trigonal TaNbN (space group #156) / PET-OMAD-S (machine-learned potential) / wavenumber of the lowest-lying optical phonon at the Brillouin zone centre (negative if imaginary) 102.5 cm^-1